Formula  Space group  lab value  Method  Remark  Theoretical electronic band gap [eV]
CuMnGaO3  P3m1  -  r2SCAN+U  -  0.74
rhombohedral barium titanium borate  #148  -  HSE  -  4.21
orthorhombic Ce1 O4 Tm2  #62  -  r2SCAN+U  4f levels left out  0.26
AuSe  C2/m  band gap 0.6 eV (α, bulk)  r²SCAN  -  0.23
Ca2SiO4  C2/c  -  HSE  -  6.16
monoclinic Ga1 N5 Si1 Ti2  #11  -  r²SCAN  -  1.35
triclinic Ba1 Co2 O5 Ru1  #1  -  r2SCAN+U  -  0.45
tetragonal Mg2 N3 Nb1  #136  -  DD-r2SCANH with spin-orbit coupling  -  3.73
PdTe4  P1  -  r2SCAN+rVV10  -  0.00
Sc2SnO5  P63/mmc  -  r2SCAN+rVV10  -  2.91
hexagonal Au2 Cd2 S3  #187  -  HSE  -  0.00
rhombohedral Al1 C14 Cr3 Mg14 O48  #146  -  HSE  -  3.81
orthorhombic Cs2 Fe1 Ni1 O4  #17  -  r2SCAN+U  -  1.92
hexagonal Ni3 Ru1 Sb3  #178  -  r2SCAN+rVV10  -  0.00
triclinic Ba1 La1 O6 Ta1 V1  #1  -  HSE  -  1.99
MgInN  P-3m1  -  r²SCAN  -  0.00
tetragonal Ge1 Mn3 Te1  #129  -  HSE  -  0.86
tetragonal Pd2 S4 Si1  #129  -  rev-vdW-DF2  -  0.48
trigonal B2 C6 Mg1  #162  -  r²SCAN  -  0.00
tetragonal magnesium selenide  #93  MgSe (zincblende, F-43m): band gap 4.0 eV  DD-RSH-CAM with spin-orbit coupling  -  3.55
rhombohedral F6 Ge1 Ti1  #148  -  HSE  -  5.16
trigonal N1 Ta1 Ti1  #156  -  r²SCAN  -  0.00
orthorhombic Br2 I2 Rb1 Tl1  #40  -  HSE  -  3.00
KNa13LaTcSi4O20  I-4  -  HSE  -  1.99
TiMnSi4  F222  -  r²SCAN  -  0.00
cubic Al2 Ba3 Ir2 O12  #224  -  HSE  -  1.22
tetragonal Cl1 O3 Sc1 Sr2  #129  -  r2SCAN+rVV10  -  4.60
cubic ordered Hg<sub>0.25</sub>Cd<sub>0.75</sub>Te  #215  Hg0.25Cd0.75Te (alloy, F-43m): optical gap 1.03 eV (film, electrodeposited, annealed at 300 C, optical absorption)  r2SCAN+rVV10  -  0.69
ZnMnSn2N4  I-4  -  HSE  -  0.75
chalcopyrite In<sub>0.5</sub>Al<sub>0.5</sub>As  -  -  HSE  -  1.57
tetragonal H2 Sb2 Si1 Ti5  #140  -  r²SCAN  -  0.00
monoclinic Mg2 Se5 W1  #7  -  r2SCAN+rVV10  -  1.09